YSi2 (P6/mmm), +1.6% strain along [0001], no Poisson relaxation / SOGGA / lowest ω_opt(Γ) (< 0 if imaginary) 137.5 cm^-1